First-principles data

Compound, Space group, System, Method, Remark, Result
KCrOsO6, P312, "(11-20) surface, 7.6 Å film", GGA-PBEsol, not the ground state, largest spin moment on one atom 1.121 μB
MoSi2-type Ti2Pd, "I4/mmm, No. 139", "Sb-for-Pd substitution, sublattice concentration 1/9", OFR2, doubtful: it includes the strain energy of another functional's geometry, substitution energy 0.7 eV
RuWO5, "Pmma, No. 51", "neutral Ru-on-W antisite defect, periodic cell with 28 atoms", HSEsol, -, density of states within about 0.4 eV of the Fermi level 0.180 states/eV per atom
Nb2W2SeTe7, P3m1, -, DFT-LDA, -, density of states within about 0.4 eV of the Fermi level 0.505 states/eV per atom
Sc3MnC3(001) surface, "Cmcm, No. 63", 4.7 Å slab, HSE06 hybrid DFT, -, work function 3.3 eV
NaAgGa2Te4, "I-42m, No. 121", -, r2SCAN meta-GGA, -, mean electron effective mass 0.10 electron masses
HfTi2C, Cmmm, "(100) surface, 4.6 Å film", DFT-LDA, doubtful: it includes the strain energy of another functional's geometry, surface energy 2.1 J/m²
CsRbLiCdF6, "F-43m, No. 216", -, GGA-PBEsol, -, formation energy -2.4 eV per atom
Zr6C5, "C2/m, No. 12", "Ge-for-C substitution (site 1 of 3), sublattice concentration 1/15", TM, doubtful: it includes the strain energy of another functional's geometry, substitution energy 2.6 eV
Y8InSe4, I4/m, "(101) surface, 7.5 Å film", GGA-PBEsol, -, work function 3.0 eV
TaRhNiZn(100) surface, "I-4m2, No. 119", 5.8 Å slab, GGA-PBEsol, -, work function 4.6 eV
Ba2NiN2, I4/mmm, "(001) surface, 12.6 Å film", r2SCAN meta-GGA, -, surface energy 0.6 J/m²